| Crystal | Symmetry | Case | Functional | Remark | Result | experiment |
|---|---|---|---|---|---|---|
| LaCoPdP2(110) surface | P4/nmm | 8.2 Å thick | TM | doubtful: it includes the strain energy of another functional's geometry | surface energy 1.6 J/m² | - |
| LaScCu4 | Cmmm | Co-on-Cu substitution, substituted fraction x = 1/16 | r²SCAN+rVV10 | - | density of states within about 0.4 eV of the Fermi level 0.653 states/eV per atom | - |
| LaNi4Si | Cmmm | Zr-on-La substitution, substituted fraction x = 1/6 | HSE06 | - | density of states within about 0.4 eV of the Fermi level 0.429 states/eV per atom | - |
| Hg3Zn5S4Se4 | Pm | neutral missing Se atom (site 2 of 4), 32 atoms per supercell, pure elements as reference | HSE06 | doubtful: it includes the strain energy of another functional's geometry | formation energy 1.9 eV | - |
| Hf3GaC | Cmcm | neutral missing C atom, calculated in a cell of 30 atoms | PBEsol | - | density of states within about 0.4 eV of the Fermi level 0.623 states/eV per atom | - |
| Ba4Pd4LiAg3Zn4 | R3m | - | LDA | - | theoretical band gap 0.0 eV | - |
| SrNiSi2 | R-3m | - | HSE06 | doubtful: it includes the strain energy of another functional's geometry | formation energy -0.6 eV per atom | - |
| AgCu2GaS4(110) surface | Pmn21 | 9.7 Å thick | SevenNet-0 (machine-learned potential) | - | surface energy 0.3 J/m² | - |
| Ti4Mn4Co4SnGe3 | P-43m | - | r2SCAN | - | energy of mixing from TiMnCoGe and TiMnCoSn in the F-43m structure 16.36 meV/atom | - |
| YbHg | Pm-3m | Lu substituting for Yb, 1 in 16 | HSE06 | doubtful: it includes the strain energy of another functional's geometry | substitution energy -0.1 eV | - |
| MgS(10-10) surface | P63mc | 10.4 Å thick | r²SCAN+D3(BJ) | doubtful: it includes the strain energy of another functional's geometry | surface energy 1.1 J/m² | - |
| MgPd3Cu2(10-10) surface | P-3m1 | 11.1 Å thick | PBEsol | - | theoretical band gap 0.0 eV | - |
| Co2AgAl3 | P4/mmm | (110) surface, 4.0 Å film | PBEsol+SOC | - | density of states within about 0.2 eV of the Fermi level 0.824 states/eV per atom; largest spin moment on one atom 0.632 μB; largest orbital moment on one atom, in size 0.064 μB | - |
| Rh2O3(II) | - | P-on-O substitution (site 1 of 2), substituted fraction x = 1/24 | HSE06 | - | theoretical widest gap near the Fermi level 1.354 eV; theoretical gap between filled and empty levels 0.358 eV; net spin moment of the cell 1 μB; largest spin moment on one atom 0.156 μB | undoped Rh2O3 (I, R-3c): band gap = 1.4 eV |
| Cr23C6 | Fm-3m | - | LDA | - | formation energy -0.1 eV per atom | formation enthalpy = -328.4 kJ/mol (cubic, 298 K) |
| PdNb2S6 | C2/m | - | HSEsol | - | density of states within about 0.4 eV of the Fermi level 0.081 states/eV per atom | - |